First-principles data

When tetragonal HfPd6Al (P4/mmm) is calculated with r²SCAN+D3(BJ)-ATM, the density of electronic states g(E) within roughly 0.4 eV on either side of the Fermi level is 0.406 states/eV per atom.
We ran DFT (r2SCAN) on Pd substituting for Si in Fe2Si (P-3m1) (1 in 12) (remark: doubtful) and found that its density of electronic states g(E) within roughly 0.4 eV on either side of the Fermi level is 0.641 states/eV per atom, its electron spin polarization in an energy window around E_F is -4.57 %, its total spin magnetic moment of the cell is 33.24 Bohr magnetons and its largest atomic spin magnetic moment is 2.700 Bohr magnetons.
When P(C) (site 2 of 3) in monoclinic Hf4Zr3C3N4 (Cm) (1 in every 9 substituted) is calculated with HSE03, the density of electronic states g(E) within roughly 0.4 eV on either side of the Fermi level is 0.224 states/eV per atom.
When Pt(Rh) in tetragonal ScRh2Si2 (I4/mmm) (1 in every 10 substituted) is calculated with DFT-PBEsol, the density of electronic states g(E) within roughly 0.4 eV on either side of the Fermi level is 0.437 states/eV per atom.